First-principles data

Crystal, Case, Theory, Remark, Result
pristine tungsten (100) surface, "one impact of a neutral 8 eV He atom, normal impact, in-plane distance from the aim point 0.46 Å for outermost-layer W and 1.80 Å for W at depth 1.5 Å, sample at 0 K, depths referenced to the topmost host atom, negative outward", r2SCAN molecular dynamics, "one trajectory, not a mean", depth of the projectile (at 20.2 fs) -1.75 Å; depth of the projectile (at 23.7 fs) -2.24 Å; depth of the projectile (at 27.2 fs) -2.74 Å; depth of the projectile (at 30.6 fs) -3.25 Å
fluorine-terminated silicon (100) in the 2×1 reconstruction (one F at each end of every dimer), "one impact of a neutral 15 eV Ar atom, incident along the normal, on a line that passes 1.31 Å from Si 2.5 Å below the top and 0.63 Å from Si 3.9 Å below the top, slab at 0 K, depths below the host's highest atom, negative above it", r2SCAN molecular dynamics, "one trajectory, not a mean", depth of the projectile (at 265.6 fs) -3.28 Å
pristine platinum (111) surface, "one impact of a neutral 6.8 eV Xe atom, angle to normal: 30°, impact parameters: 1.38 Å and 1.69 Å (two top-layer Pt atoms), slab temperature: 0 K, depth origin: topmost host atom, positive downward", r2SCAN molecular dynamics, "one trajectory, not a mean", depth of the projectile (at 1.3 fs) -4.41 Å; depth of the projectile (at 24 fs) -3.78 Å; depth of the projectile (at 44.4 fs) -3.21 Å; depth of the projectile (at 65 fs) -2.65 Å; depth of the projectile (at 86.4 fs) -2.10 Å; depth of the projectile (at 112.7 fs) -1.66 Å